DFT results

When Ga3AlAs2N2 (space group Pm) is calculated with PET-OMAD-S (machine-learned potential), the ΔE_mix vs. Pm Ga₃AlN₄ and Pm Ga₃AlAs₄ is 206.3 meV atom⁻¹.